When KPbIF₂ [I4mm, no. 107] is calculated with HSE06+D3, the calculated smallest direct band-gap energy E_g,dir is 4.06 eV, the density ρ is 5.75 g cm⁻³ and the decomposition energy (negative if stable) is 6 meV atom⁻¹. When CuMnCl3 [R-3] is calculated with r²SCAN+U+rVV10, the average volume per atom is 21 A^3/atom. We ran r²SCAN on AcTaO₄ [Cmc2₁, no. 36] and found that its density ρ is 9.18 g cm⁻³, its decomposition energy (negative if stable) is -86 meV atom⁻¹ and its atomisation energy per atom is 7.34 eV atom⁻¹. We ran r²SCAN+rVV10 on Na₂CaSc₂S₅ [R3m, no. 160] (remark: the crystal is unstable) and found that its reaction energy for loss of solid sulfur is 3.48 eV per S atom. When Tl₂MoF₆ [I4/mmm, no. 139] is calculated with r²SCAN+U, the ΔE_f is -2.4 eV atom⁻¹. When Mg₂Cr₃O₈ [P6₃mc, no. 186] is calculated with r²SCAN+U, the largest atom-resolved magnetic moment is 1.78 μB, the net magnetization is 0.52 T and the magnetic energy difference ΔE = E_other − E_FM (lowest-energy other order) is 1 meV per magnetic atom. When Gd₂MgHg [Fm-3m, no. 225] is calculated with r²SCAN, the magnetic moment is 3.9 μ_B/atom. We ran r²SCAN on TaCoAs [Pnma, no. 62] and found that its largest atom-resolved magnetic moment is 0.80 μB, its net magnetization is 0.22 T and its absolute DOS spin polarization at E_F is 6 %. We ran r²SCAN on CoIn [P6/mmm, no. 191] and found that its magnetic moment is 0.8 μ_B/atom. When CuCrP2Se6 [C2] is calculated with r²SCAN+rVV10 (remark: the magnetic order is undecided), the magnetic moment is 0.3 μ_B/atom. We ran r²SCAN+rVV10 on Tl₂Hg₃S₄ [P3m1, no. 156] and found that its magnetic moment is 0.0 μ_B/atom. When RbKO [P-43m, no. 215] is calculated with r²SCAN, of the electrons alone, at long wavelengths, the real part of the refractive index is 1.761 and the Δn is 0.000. We ran r²SCAN+rVV10 on CaUO3 [Pnma] and found that its ΔE_f is -3.4 eV atom⁻¹. When Hf₂MnFe [P4/mmm, no. 123] is calculated with r²SCAN, the magnetic moment is 0.3 μ_B/atom. We ran HSE06 on Na2Mn5As4 [R-3m] and found that its bandgap calculated with the HSE06 hybrid functional is 0.84 eV. We ran GGA-PBE on LaEuO₂Se [Cmcm, no. 63] and found that its average volume per atom is 20 A^3/atom. When CsLuTe₂ [P6₃/mmc, no. 194] is calculated with HSE06, the calculated smallest direct band-gap energy E_g,dir is 2.27 eV. When ReOs₆ [P6₃/m, no. 176] is calculated with r²SCAN, the average volume per atom is 14 A^3/atom. When NaYVO4 [P4/nmm] is calculated with r²SCAN+U, the largest atom-resolved magnetic moment is 0.70 μB, the net magnetization is 0.00 T and the magnetic energy difference ΔE = E_other − E_FM (lowest-energy other order) is -36 meV per magnetic atom. We ran GGA-PBE on NbVOCl₅ [Cc, no. 9] and found that its density ρ is 2.77 g cm⁻³, its decomposition energy (negative if stable) is 63 meV atom⁻¹ and its atomisation energy per atom is 4.35 eV atom⁻¹. We ran r²SCAN+rVV10 on Ba₂SnTeS₂ [Cm, no. 8] and found that its density ρ is 4.78 g cm⁻³, its decomposition energy (negative if stable) is 59 meV atom⁻¹ and its atomisation energy per atom is 4.43 eV atom⁻¹. When LiNiCr(BO₃)₂ [R3, no. 146] is calculated with r²SCAN+U, the calculated smallest direct band-gap energy E_g,dir is 3.31 eV. We ran r²SCAN on Li₃Ni₄Zn₄Ga₅ [P-43m, no. 215] and found that its density ρ is 7.16 g cm⁻³, its atomisation energy per atom is 2.96 eV atom⁻¹ and its DOS(E_F) is 0.26 per eV per atom. When K₂PdI₃Cl [Amm2, no. 38] is calculated with G0W0@HSE06, the lowest direct QP gap from one-shot GW starting from HSE06 is 3.03 eV and the smallest vertical gap relative to the band gap E_g, both from HSE06-based G₀W₀ is 0.05 eV. We ran r²SCAN on CaMgAlF₇ [Imma, no. 74] and found that its calculated smallest direct band-gap energy E_g,dir is 8.36 eV. We ran GGA-PBE on CrP₄ (chromium tetraphosphide) [C2/c, no. 15] and found that its average volume per atom is 15 A^3/atom. We ran r²SCAN+U on CeCoPa₂O₈ [P4₂/nnm, no. 134] and found that its average volume per atom is 13 A^3/atom. When Tl₃CrTe₃ [P6₃/m, no. 176] is calculated with r²SCAN, the calculated smallest direct band-gap energy E_g,dir is 0.47 eV. When Fe₅Al₃ [I4/mmm, no. 139] is calculated with r²SCAN, the density ρ is 5.96 g cm⁻³, the decomposition energy (negative if stable) is 81 meV atom⁻¹, the atomisation energy per atom is 4.41 eV atom⁻¹ and the DOS(E_F) is 0.72 per eV per atom. When Cs₄NiAu₂O₂ [I4/mmm, no. 139] is calculated with GGA-PBE, the average volume per atom is 37 A^3/atom. We ran r²SCAN on La₄Cu₃RhO₁₂ [P-1, no. 2] and found that its ΔE_f is -2.3 eV atom⁻¹. When ArC₆ [Im-3m, no. 229] is calculated with GGA-PBE, the bulk modulus B is 298 GPa.